DFT results

ωB97M-V//ωB97X-D3(BJ) predicts that F⁻ formation from gaseous ZrF2(OH)2 by electron-induced ion-pair dissociation, leaving ZrF(OH)2⁺ (remark: not checked against measurements) has a thermochemical threshold energy at 0 K of 10.16 eV.
PBE0-D3(BJ)//ωB97X-D3(BJ) gives the gas-phase dissociative ionization e⁻ + InMe(dmae) → InMe + dmae⁺ (rearranged) + 2 e⁻ (dmae: 2-dimethylaminoethoxo) (remark: not checked against measurements) a thermochemical threshold energy at 0 K of 7.27 eV.
r²SCAN-D4//ωB97X-D3(BJ) predicts that dissociative electron attachment to gas-phase Rh(NH2)(OAc)2 forming OAc⁻ and Rh(NH2)(OAc) (remark: not checked against measurements) has a thermochemical threshold energy at 0 K of 0.39 eV.
ωB97M-V//ωB97X-D3(BJ) gives the electron-attachment-induced fragmentation of vapor-phase CHF2CHF into C2HF3⁻ and neutral H (parent molecule: 1,2,2-trifluoroethyl radical) (remark: not checked against measurements) a thermochemical threshold energy at 0 K of 2.42 eV.